According to DD-RSH-CAM, interstitial As in Al7BN8 (Cm) (an ordered alloy) has a distance from the As atom to its nearest neighbour, N (charge +3) of 1.80 Å, a distance from the As atom to its nearest neighbour, N (charge +2) of 1.87 Å, a distance from the As atom to its nearest neighbour, N (charge +1) of 1.91 Å, a distance from the As atom to its nearest neighbour, B (charge 0) of 1.90 Å, a distance from the As atom to its nearest neighbour, B (charge -1) of 1.90 Å and a distance from the As atom to its nearest neighbour, B (charge -2) of 1.87 Å.
According to HSE06 hybrid DFT, interstitial As in wurtzite AlN (P63mc) (remark: this charge state isn't settled) has a distance from the As atom to its nearest neighbour, N (charge +3) of 1.85 Å, a distance from the As atom to its nearest neighbour, N (charge 0) of 1.79 Å and a distance from the As atom to its nearest neighbour, N (charge -1) of 1.87 Å.
At the HSE06 hybrid DFT level, As on Al's site in InAl7N8 (Cm) (an ordered alloy, on the 2a site with 4 N neighbours at a mean 1.91 Å) shows a distance from the As atom to its nearest neighbour, N (charge +2) of 1.81 Å, a displacement of the As atom from the lattice site (charge +2) of 0.00 Å, a distance from the As atom to its nearest neighbour, N (charge 0) of 1.92 Å, a displacement of the As atom from the lattice site (charge 0) of 0.10 Å, a distance from the As atom to its nearest neighbour, N (charge -1) of 1.97 Å and a displacement of the As atom from the lattice site (charge -1) of 0.41 Å.